Crystal, Space group, Case, Functional, Volume [Å³/atom]
SnTiCd2O6, R3, (0001)-plane biaxial strain: +0.8%, GGA-PBEsol, 12.5